Computed values

At the TASK level, Cd3PCl3 [Pm] shows an excess of the minimum direct energy gap over Eg (DFT, TASK functional) of 0.00 eV.
At the Boltzmann equation in r2SCAN+rVV10 level, CuInTeS [#24] shows an off-diagonal fraction κOD/κL at 300 K (BTE, r2SCAN) of 1.45 %, a r2SCAN+rVV10 anisotropy ratio (max/min) of the lattice thermal conductivity at 300 K of 1.33, a vdW-corrected r2SCAN phonon thermal conductivity κph in the direction of poorest heat conduction at 300 K of 4.57 W/mK, an average frequency-normalised phonon broadening at 300 K from r2SCAN including dispersion interactions of 1.9 % and a lattice thermal conductivity (κxx + κyy + κzz)/3 at 300 K (r2SCAN, BTE) of 5.48 W/mK.
At the AMSET (r2SCAN's bands fitted to HSE06's, with spin-orbit coupling) level, ordered ZnSe0.5S0.5 [#115] shows an AMSET-calculated hole mobility μh at 300 K of 37.9 cm²/(V s), a p-type PF_max (AMSET, 300 K) of 16.9 μW/(cm K²), a S (AMSET, p = 10¹⁹ cm⁻³, T = 300 K) of 284 uV/K, a peak p-type ZT at 300 K with an assumed lattice thermal conductivity of 0.31, a μh (AMSET, 300 K, second-best axis) of 43 cm²/(V s) and a hole POP scattering rate at 300 K (undoped crystal) of 63.5 per ps.
According to r2SCAN+rVV10, Cu2CdSiSe4 [Pc] has a net magnetization of 0.00 μ_B/atom.